[r²SCAN] zinc-blende BP [F-43m], W on B's site, charge +1, 2 unpaired electrons: W-P bond length (4 nearest P atoms) = 2.26 Å, W–P stretching force constant for the 4 nearest P neighbors = 18.8 eV/Å²